Task: estimate the ωB97M(2)//PBE0-D3(BJ) result for the gas-phase reaction SbEt3 → SbHEt2 + C2H4 (remark: not checked against measurements).
Answer: reaction enthalpy at 298 K 110.9 kJ/mol

Task: estimate the ωB97M-V//ωB97X-D3(BJ) result for gaseous WCl3⁺ (cation of: tungsten trichloride) (remark: a ground state's spin is unsure).
Answer: ground-state multiplicity 3

Q: What does r2SCAN+rVV10 give for Br2 adsorbed on the clean Co(0001) surface (coverage 1.19 per nm², reacted: split into 2 × Br (on Co), 1 Br-Br bond opened)?
A: The nonlocal dispersion contribution to the adsorption energy is -0.41 eV.

Task: estimate the r2SCAN-D4/SMD//B3LYP-D4 result for Ge–Ge bond scission by aqueous HF2⁻ in Ge(SiH3)2(OH)-GeH3 (SiGe cluster model) (3 additional explicit water molecules, 1 M etchant, direct pathway without adduct formation) (remark: this method missed its lab check; in ωB97M-V/SMD it lies below a neighboring minimum, so is no barrier from that side).
Answer: Gibbs free energy of TS3 (H transfer) relative to the separated reactants at 25 °C 109.6 kJ/mol

Q: What does ωB97X-D3(BJ) give for the gas-phase reaction Si(CH3)4 + HCl → SiCl(CH3)3 + CH4?
A: The molar reaction entropy ΔrS at T = 298 K and p = 1 bar is 7.2 J/(mol K) and the zero-point vibrational energy contribution to the heat of reaction is 8.0 kJ/mol.

Q: What does RPBE on rescaled r2SCAN geometries give for a free-standing (10-10) slab, 3.09 nm thick, of hexagonal Os (P6_3/mmc) (26 atomic layers, both surfaces Os-terminated and cleaved 0.79 Å above the next layer, T = 300 K, transport along [0001]) (remark: not checked against measurements; functionals differ widely on its moments)?
A: The ballistic conductance per width G/W at -0.2 eV relative to the Fermi level is 43.8 G₀/nm, the ballistic conductance per width G/W at -0.1 eV relative to the Fermi level is 42.8 G₀/nm, the ballistic conductance per width G/W at +0.1 eV relative to the Fermi level is 40.2 G₀/nm and the ballistic conductance per width G/W at +0.2 eV relative to the Fermi level is 41.2 G₀/nm.

Q: What does r2SCAN+rVV10 give for a shorted SrRuO3(001)/PbTiO3(001)/SrRuO3(001) MFM stack (tetragonal P4mm ferroelectric, RuO2 electrode termination) (17 cation planes thick, ending in PbO, cubic perovskite SrRuO3 strained to fit the film, abrupt single-domain model, with Ba in place of all the outermost cations at its top interface, polarized toward the top interface) (remark: not checked against measurements; carriers spilled into the film in r2SCAN+rVV10, so barriers and fields reflect a pinned band edge, not the interface)?
A: The out-of-plane polarization ratio P_mid-film/P_bulk is 54 %.

Task: estimate the r2SCAN + defect scattering theory result for a N_i center in cubic W (Im-3m) (remark: spin-orbit coupling would change it).
Answer: dilute-limit defect resistivity per at.% 9.38 μΩ cm per at.%

Q: What does r2SCAN+rVV10 on rescaled r2SCAN geometries give for O trapped at a vacancy in Nb (Im-3m) (O next to 5 Nb, including the vacancy's formation, O taken from O2 gas) (remark: not checked against measurements)?
A: The solution energy E_sol excluding zero-point energy is -2.26 eV and the ΔE_sol (with r2SCAN ZPE correction) is -2.23 eV.

Task: estimate the r2SCAN result for a Zn atom (bonded to 4 O; 2.46 Å from the defect) at an O vacancy holding one H (charge +1; as H on metal; the missing O was bonded to 1 In and 3 Zn; nearest metals Zn at 1.7 Å, In at 2.2 Å, Zn at 2.4 Å, Zn at 2.5 Å and In at 3.3 Å) in amorphous InZnO_x (In/Zn = 1/1) (remark: such values missed their lab check; a learned potential made the glass).
Answer: ⁶⁷Zn quadrupolar coupling constant C_Q 29.2 MHz and asymmetry parameter η of the electric field gradient tensor 0.83

Task: estimate the PBEsol + Landauer transport result for S impurity at the fcc Cu Σ9 (221)[1-10] symmetric tilt GB (replacing Cu, 2.61 solute atoms per nm²) (remark: the same calculation in r2SCAN missed its lab check on pure metals' clean boundaries).
Answer: change in specific resistance relative to the clean grain boundary 0.239 fΩ m², specific resistance 0.484 fΩ m², average probability of electron reflection 35.6 % and Landauer conductance per unit area 0.7345 ×10¹⁵ S/m²

Q: What does optB88-vdW//r2SCAN+rVV10 give for the reaction O-H* + BuCHCH2 → O-(BuCHCH2·H)* (BuCHCH2 = 1-hexene) on methylated amorphous SiO2 as a model for SiOCH, with 2.8 Si–CH3 nm⁻² and 1.4 OH nm⁻² (in-plane cell area 1.45 nm²) (remark: not checked against measurements; one patch of a glass that a learned potential made; the slab may have a lower form)?
A: The adsorbed-product state energy with respect to the isolated reactants is -1.26 eV.

Task: estimate the r2SCAN result for a Zn atom (bonded to 4 O; 2.76 Å from the defect) at an O vacancy holding two H (charge 0; as two H on metals; the missing O was bonded to 1 Ga and 3 Zn; nearest metals Zn at 2.0 Å, Zn at 2.1 Å, Ga at 2.6 Å, Zn at 2.8 Å and Zn at 3.3 Å) in a-InGaZnO (In:Ga:Zn = 1:3:6) (remark: not checked against measurements; a learned potential made the glass; with the core hole its sign may differ).
Answer: initial-state ΔBE(Zn 1s) vs. the Zn mean in the defect-free film 0.12 eV and initial-state contribution to the Zn 1s binding energy shift, referenced to the same atom with no defect present 0.38 eV

Task: estimate the transition-state theory on ωB97M-V//r2SCAN+rVV10 result for the reaction SnCl4(g) + H* → SnCl3* + HCl(g) (exchange with a surface group; the two bonds swap partners) at a surface Ge atom next to Si on H-covered Si(001)-2×1 (2.36 nm² cell) (remark: not checked against measurements; a lower path may exist).
Answer: log₁₀ of the rate of crossing the barrier from the gas, per free site, in s⁻¹, at p = 1 Torr and T = 400 °C -6.5, log₁₀ of the rate of crossing the barrier from the gas, per free site, in s⁻¹, at p = 1 Torr and T = 600 °C -4.5, log₁₀ of the rate of crossing the barrier from the gas, per free site, in s⁻¹, at p = 1 Torr and T = 800 °C -3.1, log₁₀ of the rate of crossing the barrier from the gas, per free site, in s⁻¹, at p = 1 Torr and T = 1000 °C -2.2, log10 of the surface reaction rate constant in s⁻¹, starting from the adsorbed state, at 400 °C 1.5 and log10 of the surface reaction rate constant in s⁻¹, starting from the adsorbed state, at 600 °C 4.1

Task: estimate the r2SCAN+rVV10 result for an isolated slab with 5 metal-atom layers built from bulk P21/c ZrO2 in the (-111) orientation (with 6 adsorbed H2O per face in a 44 Å² surface unit cell) (remark: not checked against measurements).
Answer: cation sublattice layer spacing L1–L2 (L1 at the surface, both faces averaged) 3.167 Å and cation sublattice layer spacing L2–L3 (L1 at the surface, both faces averaged) 3.171 Å

Task: estimate the PBEsol + Boltzmann transport with a constant mean free path result for tetragonal BiLa2N (P4/nmm) (crystal structure from r2SCAN) (remark: the same calculation in r2SCAN missed its lab check; without dispersion, so weakly bound layers or chains may lie too far apart; it has a gap, or nearly one, in some functional, so may be no metal).
Answer: ordinary RH (B ∥ a, B → 0, 295 K) 83.6 ×10⁻¹⁰ m³/C, ordinary part of the weak-field Hall coefficient at 295 K for H//c (RH < 0 if electron-like) -196 ×10⁻¹⁰ m³/C and orientationally averaged weak-field ordinary Hall coefficient at 295 K -9.48 ×10⁻¹⁰ m³/C

Q: What does RPBE//r2SCAN+rVV10 give for the etch step (*Ge)GeF3 + HF(g) + H2O(g) → *GeH + GeF4(g) + H2O(g) (HF breaking the last Ge-Ge back bond, with H2O as the proton's relay; once the site has reacted with 2 HF) on Ge(100)(2×1) with two H atoms per dimer (one on each Ge) (A_cell = 1.28 nm²) (remark: not checked against measurements)?
A: The E_coads (both molecules before reaction, negative when bound) is -0.40 eV.

Task: estimate the PBE0-D3(BJ) result for gaseous ZnH(vinyl).
Answer: total dipole moment 0.44 D, HOMO energy level -7.65 eV, calculated frontier orbital energy gap 6.77 eV, zero-point vibrational energy (ZPVE) 125.5 kJ/mol, S°_298 286 J/(mol K) and harmonic wavenumber of the most intense infrared absorption 1959 cm-1

Task: estimate the HSE06-D3(BJ)//r2SCAN+rVV10 result for the etch step (*N)2(*NH)Si(OH) + HF(g) + H2O(g) → (*N)2SiF(OH)···*NH2 + H2O(g) (HF adding across the Si-N back bond (to *NH), with H2O as the proton's relay) on β-Si3N4(0001) surface with 6.0 NH2 groups and 6.0 NH groups per nm² (A_cell = 1.50 nm²) (remark: r2SCAN+rVV10 missed its lab check on barriers).
Answer: Ea (from the adsorbed state) 1.34 eV, relative TS energy (separated reactants = 0) 0.11 eV and back-reaction barrier from an intermediate 0.71 eV

Q: What does transition-state theory on rev-vdW-DF2//r2SCAN+rVV10 give for tricarbonyl(trimethylenemethane)ruthenium adsorbed on a full inhibitor layer of (dimethylamino)trimethylsilane (bound by SiMe3(NMe2) + H* → SiC3H9* + C2H7N; 2.5 per nm²) on amorphous HfO2 surface bearing 6.7 OH groups per nm² (in-plane cell area 1.19 nm²) (remark: not checked against measurements; one patch of a glass that a learned potential made; with estimated vibrations)?
A: The log10 of the first-order rate constant for molecular desorption in s⁻¹ at 150 °C is 12.2.

Task: estimate the r2SCAN with HSE06 band edges result for a Ba_Mg center in normal spinel Al2MgO4 (under the most favourable growth conditions for the dopant, Δμ_Ba = -5.34 eV and Δμ_Mg = -4.85 eV relative to the elemental phases) (remark: not converged with the cell's size; not checked against measurements).
Answer: ΔEf(q = +2) with the Fermi energy at the VBM 3.13 eV, ΔEf(q = 0) with the Fermi energy at the VBM 4.61 eV and energy of defect formation with the Fermi level at the gap centre 4.61 eV

Q: What does optB88-vdW//rev-vdW-DF2 give for the reaction IrF* → Ir* + F* on Ir(211) precovered with 7.3 CO per nm² (slab cell with a surface area of 1.09 nm²) (remark: this method puts whole depositions too far uphill; the layer rearranges into a higher form than its reference, and a lower one may exist; the layer rearranges into a lower form than its reference; the layer has a lower arrangement that the search missed)?
A: The ΔE of reaction with adsorbates at infinite separation is 0.60 eV.

Q: What does harmonic transition-state theory on optB88-vdW//rev-vdW-DF2 give for *Ru(PF3)4 → *Ru(PF3)3 + *PF3 on the Al-terminated (100) facet of RuAl (remark: the same calculation in rev-vdW-DF2 missed its lab check on barriers; an adsorbate has partly split)?
A: The common logarithm of the rate constant of the back reaction in s⁻¹ per site, at 300 °C and unit coverages is -14.1.

Task: estimate the ωB97M-V//ωB97X-D3(BJ) result for gaseous CF2I (name: difluoroiodomethyl radical) (remark: not checked against measurements).
Answer: vertical IP 9.10 eV, vertical EA 0.95 eV, adiabatic electron affinity Eea 2.55 eV and vertical detachment energy of the anion 3.22 eV